Calculated properties

compound & space group & case & functional & remark & result \\
\hline
LuCu4 & I4/m & on the lattice of LuAg4 & HSE03 & - & N(E) within ~0.2 eV of EF 0.313 states/eV per atom \\
UPd2Al3 & P6/mmm & - & PBEsol+D3(BJ)-ATM & not the ground state & N(E) within ~0.2 eV of EF 1.368 states/eV per atom; spin polarization around the Fermi energy 69.38 %; shear modulus (VRH average) 78.16 GPa; Young's modulus E in the Hill approximation 198.6 GPa; elastic modulus C11 231.3 GPa; elastic modulus C12 96.61 GPa \\
Gd2AgZn & P4/mmm & +1% biaxial strain in the (001) plane & HSE06 & - & N(E) within ~0.2 eV of EF 0.565 states/eV per atom; spin polarization around the Fermi energy 16.13 %; largest single-site spin moment (m_max) 7.345 Bohr magnetons; strain-induced change in total energy 1.477 meV per atom; average in-plane stress (σxx + σyy)/2 (tensile > 0) 0.887 GPa \\
V6RuCo & Pm-3 & +1% strain applied along the [001] axis & vdW-DF-C09 & - & N(E) within ~0.2 eV of EF 0.867 states/eV per atom \\
Mg3La4Ag & P4/mmm & - & v2-sregTM & - & N(E) within ~0.2 eV of EF 1.068 states/eV per atom \\
La4RuZn3 & Pmm2 & - & PBEsol & - & N(E) within ~0.2 eV of EF 0.957 states/eV per atom; shear modulus (VRH average) 7.64 GPa; Young's modulus E in the Hill approximation 21.84 GPa; Poisson's ratio νH in the Hill approximation 0.430; polycrystalline longitudinal sound velocity 2.968 km s⁻¹; S-wave velocity of the polycrystalline material 1.039 km s⁻¹ \\
Ag2S3 & R-3m & at p = 7.5 GPa & rVV10 & - & N(E) within ~0.2 eV of EF 0.451 states/eV per atom \\
Nb5Mn & P4/mmm & -1% strain applied along the [100] axis & TPSS & - & N(E) within ~0.2 eV of EF 0.946 states/eV per atom \\
MgYRh2Sn2 & P-3m1 & in the unit cell of MgYRh2Ge2 & r²SCAN & - & N(E) within ~0.2 eV of EF 0.383 states/eV per atom; shear modulus (VRH average) 66.02 GPa; Young's modulus E in the Hill approximation 175.7 GPa; elastic modulus C11 318.0 GPa; elastic modulus C12 152.5 GPa; elastic modulus C13 124.6 GPa \\
CsCl-type cobalt monosilicide & - & -1% strain applied along the [111] axis & r²SCAN & - & N(E) within ~0.2 eV of EF 0.466 states/eV per atom; average electron speed at the Fermi level 2.718 10⁵ m/s; spin polarization around the Fermi energy -62.03 %; largest single-site spin moment (m_max) 0.970 Bohr magnetons; strain-induced change in total energy -0.505 meV per atom; σ_uniaxial (tensile > 0) -2.845 GPa \\
Sr3BiO6 & R-3 & +1% strain applied along the [0001] axis & PBEsol & doubtful: the average over energy may be far from the value at the Fermi level itself, and can even change the other way & N(E) within ~0.2 eV of EF 1.114 states/eV per atom \\
Ta6GaSi & P-6m2 & - & AM05 & - & N(E) within ~0.2 eV of EF 1.236 states/eV per atom \\